Calculated properties

compound  case  functional  remark  result
SiH$_2$I adsorbate on Si-terminated Mo$_3$Si(110) bearing 14.8 F atoms nm⁻²  1.35 nm² of surface per periodic cell  rev-vdW-DF2  the surface itself rearranges; the layer rearranges into a lower form than its reference; the layer has a lower arrangement that the search missed; may include a further rebuilding of the surface  shortest bond from adsorbate Si to surface Si 2.62 Å; shortest bond from adsorbate Si to surface Mo 2.73 Å; shortest bond from adsorbate H to surface Mo 1.87 Å; longest Si-H bond length within the adsorbate 1.64 Å; Si-I bond length within the adsorbate 2.45 Å
SiHCl2 adsorbed on Si-terminated NbSi2(10-12) precovered with 11.7 F per nm²  1.53 nm² cell  rev-vdW-DF2  the surface itself rearranges; the layer has a lower arrangement that the search missed; may include a further rebuilding of the surface  shortest bond from adsorbate Si to surface Si 2.34 Å; shortest bond from adsorbate Cl to surface Nb 2.76 Å; longest Cl-Si bond length within the adsorbate 2.15 Å; Si-H bond length within the adsorbate 1.49 Å